{"formula": "CoRh(10-10) surface", "sg": "No. 166", "case": "film thickness 3.8 Å", "xc": "DFT-PBE", "surface energy [J/m²]": 2.2}
{"formula": "GeSiO4", "sg": "Cmmm", "case": "(010) surface, 6.1 Å film", "xc": "DFT-PBE", "remark": "doubtful: it includes the strain energy of another functional's geometry", "surface energy [J/m²]": 0.7}
{"formula": "AlGaAsSb(11-20) surface", "sg": "No. 156", "case": "film thickness 6.3 Å", "xc": "DFT-PBE", "surface energy [J/m²]": 0.5}
{"formula": "wurtzite AlN", "sg": "P63mc", "case": "(10-10) surface, 13.5 Å film", "xc": "PBE+D3(BJ)", "remark": "doubtful: it includes the strain energy of another functional's geometry", "surface energy [J/m²]": 2.7}
{"formula": "NiHfSi2(100) surface", "sg": "No. 31", "case": "film thickness 5.7 Å", "xc": "MACE-MPA-0 (machine-learned potential)", "surface energy [J/m²]": 1.5}
{"formula": "HgK2O2(100) surface", "sg": "No. 139", "case": "film thickness 3.9 Å", "xc": "PET-OMat-S (machine-learned potential)", "surface energy [J/m²]": 0.2}
{"formula": "ZrSi2", "sg": "Cmcm", "case": "(001) surface, 9.2 Å film", "xc": "SevenNet-0 (machine-learned potential)", "surface energy [J/m²]": 1.7}
{"formula": "InGaTe2", "sg": "R-3m", "case": "(11-20) surface, 6.4 Å film", "xc": "vdW-DF-cx", "surface energy [J/m²]": 0.5}
{"formula": "ZnMgO2(110) surface", "sg": "No. 123", "case": "film thickness 8.6 Å", "xc": "vdW-DF-C09", "surface energy [J/m²]": 1.2}
{"formula": "ScAgCdAl", "sg": "F-43m", "case": "(110) surface, 7.0 Å film", "xc": "DFT-PBEsol", "surface energy [J/m²]": 1.2}
{"formula": "GaAs (gallium arsenide)", "sg": "No. 166", "case": "(0001) surface, film thickness 6.7 Å", "xc": "PET-OMAD-S (machine-learned potential)", "surface energy [J/m²]": 0.8, "experiment": "GaAs (zinc-blende, F-43m): surface energy 0.86 J/m² ((110) face)"}
{"formula": "Mn2SiGe", "sg": "P21", "case": "(100) surface, 9.2 Å film", "xc": "DFT-r2SCAN", "remark": "doubtful: it includes the strain energy of another functional's geometry", "surface energy [J/m²]": 1.3}